{"compound": "(0001) face of bare cobalt", "system": "ordered monolayer of the phosphonic acid C12H11O3P (R-PO(OH)2 → RPO3H* + ½ H2, R = biphenyl-4-yl), areal density 3.81 nm⁻², 2-molecule supercell", "method": "optB88-vdW on rev-vdW-DF2 geometries", "remark": "not checked against measurements; uncertain by about 0.2 μB", "change in the ferromagnetic slab's spin moment on coating [μB per molecule]": -0.1}